Q: What does r2SCAN+rVV10 give for Rb3Pr2YSe6 (C2/m)?
A: The n-type DOS effective mass is 1.3 m_e, the effective density of states at the conduction band edge at room temperature is 3.9e+19 cm⁻³, the gap to the next-higher conduction band is 0.29 eV, the hole effective mass mp* is 0.79 m_e, the density-of-states mass md* for holes is 1.5 m_e and the effective density of states in the valence band at room temperature is 4.4e+19 cm⁻³.

Task: estimate the r2SCAN meta-GGA result for orthorhombic Ag3NbS4 (Pmn2_1).
Answer: n-type DOS effective mass 4.4 m_e, effective density of states at the conduction band edge at room temperature 2.3e+20 cm⁻³, gap to the next-higher conduction band 0.00 eV, hole effective mass mp* 0.97 m_e, density-of-states mass md* for holes 0.95 m_e and effective density of states in the valence band at room temperature 2.3e+19 cm⁻³

Q: What does r2SCAN meta-GGA give for monoclinic K2Cr2NpS6 (C2/m)?
A: The n-type DOS effective mass is 1.6 m_e, the effective density of states at the conduction band edge at room temperature is 4.9e+19 cm⁻³, the E(next same-spin CB) − E(lowest CB) is 0.42 eV, the energy of the opposite-spin conduction band minimum above the CBM is 0.91 eV, the hole effective mass mp* is 8.4 m_e and the density-of-states mass md* for holes is 7.8 m_e.

Task: estimate the r2SCAN+U result for tetragonal Ca8Zn3CoSi8O28 (P-4).
Answer: n-type DOS effective mass 0.38 m_e, effective density of states at the conduction band edge at room temperature 6e+18 cm⁻³, E(next same-spin CB) − E(lowest CB) 0.61 eV, energy of the opposite-spin conduction band minimum above the CBM 0.02 eV, density-of-states mass md* for holes 10 m_e and effective density of states in the valence band at room temperature 8.5e+20 cm⁻³